{"compound": "hydroxylated monoclinic ZrO2 (-111) surface with a bridging OH density of 4.5 nm⁻²", "system": "reaction C6H11* + H2 → C6H12 + H* at a full inhibitor layer of 3-hexyne (bound by hexyne + H* → C6H11*; 3.0 per nm²), A = 1.33 nm² per cell", "method": "r²SCAN+rVV10", "remark": "this method missed its lab check on layers' densities and losses; the reference surface relaxed to a lower form", "transition-state energy (relative to the separated reactants) [eV]": 2.67, "reaction energy (from the separated reactants to the adsorbed products) [eV]": -0.48, "reaction energy (from the separated reactants to the separated products) [eV]": 0.15, "desorption energy of the gaseous product [eV]": 0.63}
{"compound": "Al(CH2CHCH2)Cl adsorbed on NiAl(110) exposing both Al and Ni atoms", "method": "rev-vdW-DF2", "net Bader charge on the adsorbate [e]": 0.27, "work function change on adsorption (one adsorbate per 0.94 nm²) [eV]": -0.39, "highest harmonic wavenumber of the adsorbate [cm-1]": 3108}
{"compound": "monoclinic hafnia", "space_group": "P2_1/c, #14", "system": "V_O defect, at the O site with 4 Hf neighbors (average distance 2.20 Å), spin moment 1 μB in the -1 charge state and 2 μB in the -2 charge state", "method": "HISS", "remark": "the spin is unsure; such barriers missed their lab check, and real ones can be far lower", "classical capture barrier from the configuration-coordinate curves (electron capture at charge -1) [eV]": 0.12}
{"compound": "amorphous Al2O3 surface bearing 7.2 OH groups per nm²", "system": "reaction imidazole → N2C3H3* + H* (by N-H scission), A = 1.11 nm² per cell", "method": "ωB97M-V//r²SCAN+rVV10", "remark": "r2SCAN+rVV10 missed its lab check on barriers; one patch of a glass that a learned potential made; the slab has a lower form", "activation barrier (from the adsorbed state) [eV]": 1.79, "transition-state energy (relative to the separated reactants) [eV]": 0.20}
{"compound": "amorphous SiO2 surface bearing 4.1 OH groups per nm²", "system": "reaction O-H* + HfI4 → O-HfI3* + HI at a full inhibitor layer of acetic acid (bound by AcOH + OH* → C2H3O2* + H2O; 3.4 per nm²), less one molecule per cell,, A = 1.45 nm² per cell", "method": "optB88-vdW//r²SCAN+rVV10", "remark": "not checked against measurements; an unconfirmed saddle; one patch of a glass that a learned potential made; the slab has a lower form", "transition-state energy (relative to the separated reactants) [eV]": -0.90, "activation barrier (from the adsorbed state) [eV]": 0.47, "shift of the transition-state energy by the inhibitor (inhibited less uninhibited surface, each at its best site) [eV]": -0.04}
{"compound": "the gas-phase reaction HfCp2Cl2 + SiH(OSiH3)3 → Hf(Si(OSiH3)3)Cp2Cl + HCl", "system": "second reactant: a molecular model of a hydride; surface modeled: silica", "method": "ωB97X-D3(BJ)", "reaction entropy at 298 K and 1 bar [J/(mol K)]": -47.2, "zero-point contribution to the reaction enthalpy [kJ/mol]": -7.0}
{"compound": "TeO(OH)2(H2O) + HF = TeF(OH)3(H2O) (aqueous)", "method": "ωB97M-V/C-PCM//B3LYP-D4 with no outer waters", "remark": "not checked against measurements, and ωB97M-V/SMD's mean absolute error on binding constants is 8.1 log units", "log10 of the equilibrium constant at 25 °C": 7.8}
{"compound": "zinc-blende InP", "space_group": "F-43m", "system": "W on In's site, charge +1, 2 unpaired electrons, no free-carrier scattering, 1e20 defects/cm³, 300 K, relaxation-time approximation", "method": "HSE06 (partly with r²SCAN force constants) + T-matrix and Boltzmann transport", "remark": "the same calculation in r2SCAN missed its lab check on dopants that give free carriers; the defect's scattering is probably a little low; leaves out scattering by the defect's spin or reorientation", "phonon frequency (below which 50% of the heat is carried) [THz]": 1.4, "phonon mean free path (below which 50% of the heat is carried) [nm]": 490}
{"compound": "gas-phase reaction Ca(OtBu)2 → Ca(OH)(OtBu) + Me2C=CH2", "method": "ωB97M-V//PBE0-D3(BJ)", "remark": "not checked against measurements", "activation enthalpy at 298 K (one step) [kJ/mol]": 261.6, "Gibbs energy of activation at 298 K and 1 bar (one step) [kJ/mol]": 261, "Gibbs energy of activation at 500 K and 1 bar (one step) [kJ/mol]": 261, "Gibbs energy of activation at 700 K and 1 bar (one step) [kJ/mol]": 261}
{"compound": "the reaction Ti(CH2)Cl3* → TiCl3* + CH2* on Al-terminated γ-TiAl(110)", "method": "r²SCAN+rVV10//rev-vdW-DF2", "remark": "the same calculation in rev-vdW-DF2 missed its lab check; the saddle has no imaginary mode on a rigid slab; the slab's lower magnetic state isn't used", "activation barrier from the adsorbed reactant [eV]": 0.30}
{"compound": "wurtzite zinc oxide", "system": "(Al_Zn + V_Zn) complex, q = +1, S = 1, approx. Cs point group", "method": "r²SCAN on HSE06 geometries", "net spin on all the Al atoms [electrons]": 0.00, "net spin on all the O atoms [electrons]": 1.83, "net spin on all the Zn atoms [electrons]": 0.17}
{"compound": "gaseous TiCp2Cl", "system": "name: chlorobis(cyclopentadienyl)titanium", "method": "r²SCAN-D4//ωB97X-D3(BJ)", "remark": "not checked against measurements", "vertical ionization energy [eV]": 6.64, "adiabatic ionization energy [eV]": 6.65, "vertical electron affinity [eV]": 0.46, "adiabatic electron affinity [eV]": 0.76, "anion vertical detachment energy [eV]": 0.91}
{"compound": "wurtzite aluminum nitride", "space_group": "P6_3mc, #186", "system": "Be_Al defect, global-minimum configuration found for each charge state", "method": "hybrid DFT (HSE06)", "remark": "not checked against measurements", "transition level above the valence band top at a hydrostatic volume change of -1.5% (0/-1) [eV]": 0.949, "transition level above the valence band top at a hydrostatic volume change of +1.5% (0/-1) [eV]": 1.034, "transition level above the valence band top at -2% biaxial strain in the (001) plane (0/-1) [eV]": 1.139, "transition level above the valence band top at +2% biaxial strain in the (001) plane (0/-1) [eV]": 0.814, "transition level above the valence band top at -1% strain under uniaxial stress along [100] (0/-1) [eV]": 1.024, "transition level above the valence band top at +1% strain under uniaxial stress along [100] (0/-1) [eV]": 0.959}
{"compound": "a 5-atom Pt cluster on TiN(111), with a full layer of NH in the places of the next N", "system": "lowest form found, unreacted with the surface", "method": "r²SCAN+rVV10", "remark": "this method missed its lab check; a larger cell may hold a lower, longer shape; rests on an intact structure that is metastable against reacting with the surface; an idealized termination", "binding energy per atom against isolated adatoms (positive if bound) [eV]": 1.62, "energy to detach one atom as an isolated adatom [eV]": 2.37, "energy per atom relative to the bulk metal [eV]": 2.28, "binding energy per atom against free atoms (positive if bound) [eV]": 3.83, "energy to split into adsorbed clusters of 3 and 2 atoms [eV]": 2.67}
{"compound": "amorphous phase of In-Ga-Zn-O with 1:1:4 cation stoichiometry", "system": "Zn atom (bonded to 4 O; 3.82 Å from the defect) at interstitial H (charge -1; as a hydroxyl; nearest metals Ga at 2.5 Å, Zn at 2.7 Å, In at 2.8 Å, Ga at 3.4 Å and Zn at 3.6 Å)", "method": "HSE06 on r²SCAN geometries", "remark": "such values missed their lab check; a learned potential made the glass; metals trap two of the electrons, and in HSE06 such forms are almost never as stable as charge +1; includes a lasting rearrangement of the glass; the sign means little, as η is near 1", "quadrupole coupling C_Q of ⁶⁷Zn [MHz]": 25.6}
{"compound": "amorphous phase of In-Ga-Zn-O with 1:3:6 cation stoichiometry", "system": "Zn atom (bonded to 4 O; to 5 O without the defect; 2.88 Å from the defect) at an O vacancy holding one H (charge +1; as H on metal; the missing O was bonded to 1 Ga and 3 Zn; nearest metals Zn at 1.7 Å, Zn at 1.9 Å, Zn at 2.2 Å, Ga at 2.9 Å and Zn at 2.9 Å)", "method": "DFT (r2SCAN)", "remark": "not checked against measurements; a learned potential made the glass; without the cell's charged background, about 0.2 eV higher per unit of positive charge; with the core hole its sign may differ", "initial-state Zn 1s binding-energy shift (relative to its element's mean in the defect-free film) [eV]": 0.24, "initial-state Zn 1s binding-energy shift (relative to the same atom without the defect) [eV]": 0.22}
{"compound": "bare Re(0001) surface", "system": "etch step CH3Cl(g) → CH3 (on 3 Re) + Cl (on 3 Re) (CH3Cl breaking its C-Cl bond), surface area of 1.05 nm² per cell", "method": "RPBE//r²SCAN+rVV10", "remark": "not checked against measurements", "reaction energy (from the separated reactants to the product) [eV]": -1.61}
{"compound": "TiSi2 (titanium disilicide)", "space_group": "Fddd, #70", "system": "randomly distributed B_Si substitutional defects, defect-to-lattice-site ratio 6.2:100, corresponding to 9% of the silicon positions", "method": "DFT (PBEsol)", "typical distance from B to the nearest B [Å]": 3.45, "typical distance from B to the nearest Ti [Å]": 2.43, "typical distance from B to the nearest Si [Å]": 2.30, "typical distance from Ti to the nearest Ti [Å]": 3.10, "typical distance from Ti to the nearest Si [Å]": 2.50, "typical distance from Si to the nearest Si [Å]": 2.50}
{"compound": "monoclinic (P21/c) Hf0.75Zr0.25O2 with Sr on 6.25% of the cation sites and compensating vacancies on 3.12% of the O sites", "system": "stress-free, one quasi-random Hf23Zr7Sr2O62 cell", "method": "r²SCAN+rVV10", "effective coordination number of O": 3.3, "mean bond length of O [Å]": 2.129}
{"compound": "4H-silicon carbide", "system": "(V_C + H_i) complex, 4H polytype, charge 0, spin 1/2, on the quasi-cubic site of C, about Cs symmetry, nucleus: Si with 4 C at 1.87 to 1.90 Å, 3.02 Å from the atom with the most spin, mean of 2 alike", "method": "DD-PBE0 on HSE06 geometries", "remark": "the isotropic part lacks core polarization", "isotropic ²⁹Si hyperfine coupling a [MHz]": -15.8, "axial ²⁹Si hyperfine coupling b (A∥ = a + 2b) [MHz]": -1.60}
{"compound": "ordered Ge0.25Si0.75", "space_group": "P-4m2, #115", "system": "Co_Si defect, ordered alloy, 1c site with 4 Si nearest neighbors at an average distance of 2.36 Å, under the growth conditions most favorable for the defect, Δμ_Co = -1.23 eV and Δμ_Si = 0 eV relative to the elemental phases", "method": "r²SCAN with HSE06 band edges", "remark": "an unsure finite-size correction; not checked against measurements", "formation energy with Fermi level at valence band top (charge -3) [eV]": 6.47}
{"compound": "cubic perovskite STO", "system": "Ru_Sr defect, Δμi = 0 for all elements, relative to the elemental phases", "method": "r²SCAN with HSE06 band edges", "remark": "not checked against measurements", "formation energy with Fermi level in mid gap [eV]": 6.83, "most stable charge with Fermi level in mid gap [e]": 2}
{"compound": "polar orthorhombic (Pca21) ZrO2 with In on 3.12% of the cation sites and Ta on 3.12% of the cation sites", "system": "stress-free, one quasi-random Zr30InTaO64 cell, single domain, axis 1 the long one and 3 along the polarization as counted from fluorite", "method": "DFT (r2SCAN)", "remark": "not checked against measurements", "piezoelectric constant e33 [C/m²]": -1.52, "piezoelectric constant e31 [C/m²]": -2.17, "piezoelectric constant e32 [C/m²]": -1.91, "piezoelectric constant e15 [C/m²]": -0.33, "piezoelectric constant e24 [C/m²]": 0.72}
{"compound": "lone nickel atom on a free-standing one-layer 1T-TiS2 membrane with one missing S atom in the top face", "system": "as adsorbed, bottom-side approach", "method": "r²SCAN+rVV10", "remark": "the spin state depends on the k-mesh", "Hirshfeld moment of Ni [μB]": 0.01, "net spin moment [μB]": 1.08}